- Ag3AuO6 [P1]: B3LYP calculated minimum direct energy gap 2.212 eV
- monoclinic Ge₂Sb₄SeTe₇ [Pm], +3.38% shear strain between [010] and [001]: B3LYP (remark: doubtful) calculated minimum direct energy gap 0.838 eV
- tetragonal ordered Mg₀.₅Zn₀.₅S [P4̄m2], +1.5% biaxial strain in the (001) plane, other dimensions held: WC calculated minimum direct energy gap 2.374 eV
- CrFeB8 [Pmn21], at 8 GPa: r2SCAN average volume per atom 7.0 Å3/atom
- Ta2MoWSi2C6 [Cm], +2.4% biaxial strain in the (001) plane: HSE06 average DOS within approximately ±0.4 eV of the Fermi level 0.271 states/eV per atom, strain energy per atom 16.29 meV per atom, average in-plane stress (tensile positive) 8.518 GPa
- CsNpAgS3 [Cmcm], +3.6% biaxial strain in the (001) plane: PBEsol calculated E_gap 0.00 eV
- tetragonal FeIr₈ [I4/mmm]: PBEsol net magnetic moment μ 0.15 μB/atom
- cubic KBaP [F4̄3m], +1.2% biaxial strain in the (110) plane: HSE06 conduction-band effective mass 0.26 mₑ
- tetragonal Ni₅LiP [P4/mmm], +3% uniaxial strain along [110]: HSE06 (remark: doubtful: the cells may be in different spin or electronic states, so their differences needn't come from the stated change) average volume per atom 11.4 Å3/atom
- orthorhombic C₃H₂₀N₄S₁₀ [Fmm2]: r2SCAN+D3(BJ) average volume per atom 13.5 Å3/atom
- tetragonal Rb₂TlScCl₆ [P4/mmm]: PET-OMAD-S (machine-learned potential) heat of formation -1.72 eV atom⁻¹
- rhombohedral ordered ScSe₀.₂S₀.₈ [R3̄m]: MACE-MPA-0 (machine-learned potential) lowest optical phonon frequency at Γ (imaginary shown as negative) 82.85 cm^-1
- orthorhombic Mo₃Pt₅ [Cmmm]: BEEF-vdW average volume per atom 15.7 Å3/atom
- CeNiMg3Al [Cmcm]: MACE-MPA-0 (machine-learned potential) heat of formation -0.13 eV atom⁻¹
- triclinic C₆H₆AlIO₂ [P1̄]: rVV10 (remark: doubtful) orientationally averaged effective hole mass (harmonic average) 2.423 mₑ
- orthorhombic Cl (chlorine) [Cmce]: LDA (remark: doubtful: it includes the strain energy of another functional's geometry) total energy with respect to the P21/c structure -6.36 meV per atom
- rhombohedral Ga₄N₃P [R3m], at 6 GPa: PBEsol calculated E_gap 0.00 eV
- orthorhombic antimony selenide [Pnma], +3% shear strain between [001] and [010]: rev-vdW-DF2 calculated E_gap 0.78 eV; vs observed: unstrained Sb2Se3 (orthorhombic, Pnma): band gap = 1.2 eV (0 K, approximate)
- tetragonal Ge₂SiN₄ [I4̄2d], -1% uniaxial strain along [001]: r2SCAN photon energy at which the absorption coefficient reaches 10 μm⁻¹ 4.972 eV, R at 589 nm 15.07 %, n at 589 nm 2.269, extinction coefficient k at 589 nm 0.000, n at 193 nm 2.778, extinction coefficient k at 193 nm 0.783
- orthorhombic TiSn₂ [Fddd]: r2SCAN average DOS within approximately ±0.4 eV of the Fermi level 0.665 states/eV per atom, Hill-averaged shear modulus GH 37.21 GPa, Young's modulus E in the Hill approximation 95.05 GPa, Hill-averaged Poisson ratio 0.277, longitudinal acoustic velocity (polycrystalline average) 4.141 km/s, transverse elastic wave velocity in the polycrystal 2.299 km/s
- monoclinic PtMoSe₄ [C2/m]: SCAN average DOS within approximately ±0.2 eV of the Fermi level 0.509 states/eV per atom
- rhombohedral Sb₂Se₂Te [R3m], +1.5% shear strain between [11-20] and [1-100]: r2SCAN+D3(BJ) strain energy per atom 0.645 meV per atom, shear stress component 0.478 GPa
- tetragonal TiAgSi₂ [P4/nmm]: HSE06 (remark: without LO-TO splitting) highest optical phonon frequency at Γ 311 cm^-1
- cubic ordered Sc₀.₇₅In₀.₂₅N [Pm3̄m], -1% biaxial strain in the (001) plane: PBEsol calculated E_gap 0.26 eV